{"compound": "CoZr4N5", "space_group": "I4/m", "system": "no spin", "method": "vdW-DF2", "N(E) within ~0.4 eV of E_F [states/eV per atom]": 0.602}
{"compound": "VHf3S4Te4", "space_group": "P3m1", "method": "LDA", "N(E) within ~0.4 eV of E_F [states/eV per atom]": 0.427, "degree of spin polarisation around E_F [%]": 29.24, "largest on-site spin moment [Bohr magnetons]": 1.366}